Calculated properties

Ti$_2$Ru (space group No. 63), (010) surface plane, 13.2 Å film / DFT (r2SCAN) / mean distance to the nearest neighbour: 2.569 Å / distance between the film's outermost nuclei: 11.18 Å / shortest distance between two atoms: 2.438 Å
Zr$_5$Al$_2$Sb (space group No. 69), Sn dopant on a Sb site (Sn$_{\mathrm{Sb}}$), 1 in 4 / DFT (LDA) (remark: doubtful: it includes the strain energy of another functional's geometry) / substitution energy: 0.66 eV
FePSe (space group No. 14), (001) surface plane, 10.6 Å film / DFT-PBEsol / surface energy: 0.85 J/m²
SrMgAu$_5$ (space group No. 119) / HSE12 / calculated band gap: 0.00 eV
hexagonal WSi$_2$, Pt dopant on a W site (Pt$_{\mathrm{W}}$), 1 in 9 / r²SCAN+rVV10 / substitution energy: 2.25 eV
Sc$_3$In$_2$GaN$_6$ (space group No. 164), C dopant on a N site (C$_{\mathrm{N}}$) (next to 3 Ga and 3 In), 1 in 18 / BEEF-vdW / calculated widest gap near the Fermi level: 0.398 eV / calculated gap between filled and empty levels: 0.000 eV
TiRhPtZn (space group No. 119), (100) surface plane, 4.0 Å film / DFT-PBEsol / density of states within about 0.2 eV of the Fermi level: 0.698 states/eV per atom
K$_2$CuP (space group No. 63), neutral Cu-on-P antisite defect (Cu$_{\mathrm{P}}$), 32-atom cell / DFT (r2SCAN) / mean outward shift of the defect site's first shell of neighbours: 0.077 Å / largest shift of a host atom: 0.373 Å
SnS$_2$ (space group No. 166), Ca dopant on a Sn site (Ca$_{\mathrm{Sn}}$) (site 2 of 2), 1 in 12 / r²SCAN+D3(BJ) / net spin moment of the cell: 2 μB
CoPt$_2$Ni (space group No. 139) / DFT (LDA) / density of states within about 0.2 eV of the Fermi level: 1.418 states/eV per atom / mean Fermi velocity: 2.822 10⁵ m/s / spin polarisation near the Fermi level: -45.53 % / largest spin moment on one atom: 1.821 μB
MgPd$_8$ (space group No. 139) / DFT (r2SCAN) / density of states within about 0.2 eV of the Fermi level: 1.157 states/eV per atom
CrPSe$_4$ (space group No. 2), neutral Se vacancy (V$_{\mathrm{Se}}$) (site 2 of 4), 36-atom cell / HISS / calculated widest gap near the Fermi level: 1.615 eV / calculated gap between filled and empty levels: 1.615 eV / net spin moment of the cell: 18 μB / largest spin moment on one atom: 3.261 μB
PtAu$_4$Ag (space group No. 36), (010) surface plane, 14.8 Å film / hybrid DFT (HSE06) / calculated band gap: 0.00 eV
Zr2Ge, (101) film, about 10 Å thick, with Si for the outermost Ge / DFT (r2SCAN) / work function: 3.31 eV
In2PAs (space group Cm) / DFT-PBEsol / formation energy: -0.20 eV per atom
Al$_7$P$_5$As$_2$ (space group No. 8), neutral P-on-Al antisite defect (P$_{\mathrm{Al}}$) (site 2 of 7), 42-atom cell / DFT-PBEsol (remark: doubtful: the moment doesn't fit the electron count, so bands are partly filled on this k-mesh) / net spin moment of the cell: 0.725 μB / largest spin moment on one atom: 0.061 μB